First-principles data

crystal & space group & method & formation energy [eV/atom] \\
\hline
CsAlSe2 & Fd-3m & MACE-MPA-0 (machine-learned potential) & -0.84 \\